Task: estimate the DFT-r2SCAN result for Ni4Si(310) surface (I4/m) (NSP calculation).
Answer: surface energy per unit area 2.33 J/m²

Task: estimate the DFT-r2SCAN result for Zr9Mo4O3(10-11) surface (P63/mmc).
Answer: surface energy per unit area 2.07 J/m²

Q: What does r²SCAN+rVV10 give for Lu2HfSnS6(100) surface (Fdd2)?
A: The surface energy per unit area is 0.60 J/m².

Task: estimate the r²SCAN+rVV10 result for Be3GeTe5(201) surface (P1) (remark: may be polar).
Answer: surface energy per unit area 0.57 J/m²

Task: estimate the DFT-r2SCAN result for Sc5Ti2Al13(115) surface (P4/mmm).
Answer: surface energy per unit area 1.20 J/m²

Task: estimate the DFT-r2SCAN result for In2MoO6(11-21) surface (P321).
Answer: surface energy per unit area 0.90 J/m²

Task: estimate the r²SCAN+rVV10 result for CdSc2S4 thiospinel(111) surface.
Answer: surface energy per unit area 0.96 J/m²

Q: What does r²SCAN+rVV10 give for the (111) surface of RbBaBiTeO6 (F-43m) (remark: perhaps lowered by a distortion)?
A: The surface energy per unit area is 0.93 J/m².